Calculated properties

Pca21 ZrO<sub>2</sub>(001) capacitor with NiO<sub>2</sub>-terminated LaNiO<sub>3</sub>(001) electrodes under short-circuit boundary conditions, 8 cation planes thick, cubic perovskite LaNiO3 strained to fit the film, abrupt single-domain model, polarization counted from cubic fluorite, at the interface that the polarization points away from / r²SCAN+rVV10 (remark: not checked against measurements; the electrode is strained by up to 5.7%; an electrode reconstructed) / areal density of contacts from the film's O to the electrode's Ni 7.5 per nm² / shortest length of contacts from the film's O to the electrode's Ni 1.77 Å / mean length of contacts from the film's O to the electrode's Ni 1.77 Å / areal density of contacts from the film's Zr to the electrode's O 7.5 per nm² / shortest length of contacts from the film's Zr to the electrode's O 2.33 Å / mean length of contacts from the film's Zr to the electrode's O 2.33 Å